Rb<sub>3</sub>CeSm<sub>3</sub>Se<sub>8</sub> (R-3m, #166) | r2SCAN+rVV10 shifted to the HSE06 gap (remark: 4f levels left out) | calculated absorption threshold measured from the band-gap energy: 0.35 eV | direct absorption edge (α = 10 μm⁻¹): 2.60 eV | 589 nm absorption coefficient due to k-conserving transitions: 0.081 per μm | photovoltaic efficiency limit of a 0.5 μm film from direct optical transitions: 14.7 %
CoSCl (C2/m) | r2SCAN+rVV10 shifted to the HSE06 gap | calculated absorption threshold measured from the band-gap energy: 0.27 eV | direct absorption edge (α = 10 μm⁻¹): 2.95 eV | 589 nm absorption coefficient due to k-conserving transitions: 0.00 per μm | photovoltaic efficiency limit of a 0.5 μm film from direct optical transitions: 8.2 %